DFT results

complex of Zn(C2H5)2 with atomic hydrogen that precedes the gas-phase abstraction yielding Zn(C2H4)(C2H5) and H2, total electron spin 1/2 by ωB97X-D3(BJ) → C-H bond length (bond that breaks during the reaction) 1.10 Å, carbon-hydrogen bond order from Mayer analysis for the bond that the reaction breaks 0.96, H–H distance (bond formed in the reaction) 3.02 Å, Mayer bond index for the H-H bond formed by the reaction 0.00
transition state of the gas-phase abstraction Mo(PhEt)2 + H → Mo(cyclo[C(CH2CH2)CHCHCHCHCH])(PhEt) + H2, doublet path; PhEt: ethylbenzene by ωB97X-D3(BJ) → C-H distance (breaking bond) 1.38 Å, Mayer bond order for the C-H bond being cleaved 0.45, forming H-H bond distance 0.93 Å, Mayer BO (H-H, forming) 0.54
gaseous CH2Cl, name: chloromethyl radical by ωB97X-D3(BJ) → carbon–hydrogen distance (centre to ligand) 1.079 Å, C–Cl distance 1.689 Å, chlorine–carbon–hydrogen angle 118 deg, H-C-H bond angle 124 deg
gas-phase abstraction Ni(acac)2 + CH3 → Ni(CH3C(O)CHC(CH2)O)(acac) + CH4, acac: acetylacetonate by ωB97X-D3(BJ) → d(C–H) of the new bond in the second product 1.10 Å, MBO(C–H) for the new bond in the second product 1.00, net charge on C in the second product from Hirshfeld population analysis -0.17 e
entrance complex for the Al(CH3CH)(C2H5)2 + H2O abstraction channel of the gas-phase Al(C2H5)3 + OH reaction, total electron spin 1/2 by ωB97X-D3(BJ) → C-H bond length (bond that breaks during the reaction) 1.10 Å, carbon-hydrogen bond order from Mayer analysis for the bond that the reaction breaks 0.93, O–H separation for the bond created by the reaction 3.04 Å, Mayer bond order (MBO) of the O–H bond created during the reaction 0.00
gas-phase oxidative addition IrCp(CO) + CH4 → IrH(CH3)Cp(CO) by ωB97X-D3(BJ) → C–H distance in the product (broken bond) 2.41 Å, residual C···H Mayer bond order in the product after cleavage of that bond 0.03, r_Ir–C (new bond, product geometry) 2.10 Å, MBO of the newly formed Ir–C bond in the product 0.91, r_Ir–H (new bond, product geometry) 1.58 Å, MBO of the newly formed Ir–H bond in the product 0.88
gas-phase abstraction Pt(CH3)3Cp + H → Pt(CH2)(CH3)2Cp + H2 by ωB97X-D3(BJ) → reacting C-H bond length in reactant 1 1.10 Å, Mayer bond index for the C-H bond that reacts in the first reactant 0.94, q(Pt) (Hirshfeld, reactant 1) 0.49 e, first-reactant Hirshfeld net charge on the reacting C -0.22 e
transition state of the gas-phase abstraction Ru(EtCp)(dmpd) + OH → Ru(CH3C(CH2)CHC(CH2)CH2)(EtCp) + H2O, doublet path; dmpd: 2,4-dimethylpentadienyl by ωB97X-D3(BJ) → C-H distance (breaking bond) 1.38 Å, Mayer bond order for the C-H bond being cleaved 0.52, r(O–H) for the bond being formed 1.24 Å, MBO(O···H) for the bond being formed 0.42